InPS4 (space group I-4), temperature: 600 K
functional: r²SCAN
κ_lat (a axis): 1.6 W/m-K
lattice thermal conductivity along [010]: 1.6 W/m-K
κ_ph ∥ c: 2.0 W/m-K

HoPdZn (space group P-62m)
functional: r²SCAN
phonon cut-off frequency ν_max: 184 cm⁻¹
centroid of the phonon DOS: 109 cm⁻¹
Debye temperature θ_D from the average phonon frequency: 210 K
maximum phonon gap: 15 cm⁻¹
energy of zero-point lattice vibrations: 20.3 meV per atom
constant-volume specific heat capacity at 298 K: 0.217 J/g·K

Rb2RhF6 (space group P-3m1)
functional: r2SCAN and HSE06
static dielectric constant: 6

chalcopyrite copper indium sulfide
functional: r²SCAN
optical dielectric constant: 9.21
ionic dielectric constant: 2.93
index of refraction (n): 3.04
refractive index anisotropy (Δn): 0.045
reflectance in the transparent region below the gap: 0.254
clamped-ion polarisability: 14.8 Å³ per formula unit
observed: electronic permittivity = 6.3 (chalcopyrite, from refractive index squared), refractive index = 2.6 (chalcopyrite), size of the birefringence = 0.0082 (ne < no)

GeN3P (space group P2_1)
functional: r²SCAN
remark: signs depend on the cell's orientation
clamped-ion electro-optic coefficient r22: 1.00 pm/V
clamped-ion electro-optic coefficient r43: -1.16 pm/V
clamped-ion electro-optic coefficient r12: -0.41 pm/V
clamped-ion electro-optic coefficient r32: -1.05 pm/V
clamped-ion electro-optic coefficient r63: 0.29 pm/V
clamped-ion electro-optic coefficient r61: -0.40 pm/V

FeAlW2O8 (space group P-1)
functional: r2SCAN+U and HSE06
highest polar longitudinal optical phonon frequency: 846 cm⁻¹

BLaO5Si (space group P3_1)
functional: r²SCAN
maximum longitudinal piezoelectric stress coefficient: 0.37 C m⁻²
maximum longitudinal piezoelectric coefficient d_33*: 3.6 pC/N
maximum shear piezoelectric coefficient d: 6.2 pC/N
unsigned hydrostatic piezo coefficient d_h: 2.0 pC/N
maximum longitudinal piezoelectric voltage coefficient: 33.5 mV m/N
maximum piezoelectric coupling k² for the thickness mode: 0.6 %

NaHF2 (space group I4/mcm), electrons
functional: r2SCAN+SOC
S at carrier concentration 1e+18 cm⁻³ and T = 300 K: -420 uV/K
S at carrier concentration 1e+19 cm⁻³ and T = 300 K: -228 uV/K
S at carrier concentration 1e+20 cm⁻³ and T = 300 K: -76 uV/K

HfNa8Sb4 (space group Fd-3m)
functional: r2SCAN+rVV10
V/N: 30 Å3/atom

lithium ammonium monofluorophosphate (space group P2_1/c), holes
functional: HSE06+SOC
remark: The holes are so heavy that they may hop rather than move in bands, which the calculation assumes
maximum PF/τ at 300 K: 4.6 ×10¹⁰ W/(m K² s)
maximum PF/τ at 600 K: 5.4 ×10¹⁰ W/(m K² s)
maximum PF/τ at 900 K: 5.2 ×10¹⁰ W/(m K² s)

white tin (tin)
functional: r²SCAN
(s11 + s12) at T = 0 K: 10.3 1/TPa
elastic compliance constant s13 at T = 0 K: -4.20 1/TPa
elastic compliance constant s33 at T = 0 K: 15.1 1/TPa

CuZnP2O7 (space group P-1)
functional: r²SCAN
Cu RMS displacement per axis at 298 K: 0.087 Å
Zn RMS displacement per axis at 298 K: 0.089 Å
P RMS displacement per axis at 298 K: 0.072 Å
O RMS displacement per axis at 298 K: 0.093 Å